r²SCAN predicts that Sb at the Sn position in tetragonal ordered Sn$_{0.2}$Si$_{0.8}$C in I$\bar{4}$m2, tetragonal (1 in 5) has a calculated largest energy gap near the Fermi level of 1.442 eV and a calculated ε(lowest unoccupied) − ε(highest occupied) of 0.000 eV.
r²SCAN+rVV10 predicts that Cd at the Al position in orthorhombic AlBN$_2$ in Pmc2$_1$, orthorhombic (1 in 8) has a calculated largest energy gap near the Fermi level of 3.936 eV and a calculated ε(lowest unoccupied) − ε(highest occupied) of 0.000 eV.
GGA-PBEsol gives Cu at the Zn position in cubic ZnMgCs$_2$F$_6$ in Fm$\bar{3}$m, cubic (1 in 4) a calculated largest energy gap near the Fermi level of 3.410 eV and a calculated ε(lowest unoccupied) − ε(highest occupied) of 0.544 eV.
HSE predicts that monoclinic Ti$_2$ZrPb$_3$O$_9$ in Cm, monoclinic has a calculated largest energy gap near the Fermi level of 3.348 eV and a calculated ε(lowest unoccupied) − ε(highest occupied) of 3.348 eV.
PW91 predicts that Zn at the Al position in wurtzite aluminium nitride in P6$_3$mc, hexagonal (25% Zn) has a calculated largest energy gap near the Fermi level of 2.964 eV and a calculated ε(lowest unoccupied) − ε(highest occupied) of 0.000 eV. In the lab, undoped AlN (wurtzite, P63mc) shows a band gap of 6.2 eV (300 K, direct).
r²SCAN predicts that a neutral Ga antisite on the In site (site 3 of 4) in monoclinic Ga$_2$In$_4$P$_3$As$_3$ in Cm, monoclinic (36-atom cell) has a calculated largest energy gap near the Fermi level of 0.644 eV and a calculated ε(lowest unoccupied) − ε(highest occupied) of 0.644 eV.
HSE predicts that Mg6CdZnO8 in P4/mmm has a calculated largest energy gap near the Fermi level of 2.947 eV and a calculated ε(lowest unoccupied) − ε(highest occupied) of 2.947 eV.
mBJ predicts that trigonal AlGaInN$_3$ in P3m1, trigonal has a calculated largest energy gap near the Fermi level of 1.698 eV and a calculated ε(lowest unoccupied) − ε(highest occupied) of 1.698 eV.